Calculated properties

gas-phase dissociative ionization e⁻ + GaCl2(OSiMe3) → GaCl(OSiMe3)⁺ (rearranged) + Cl + 2 e⁻ | PBE0-D3(BJ)//ωB97X-D3(BJ) (remark: not checked against measurements) | thermochemical onset at 0 K: 10.18 eV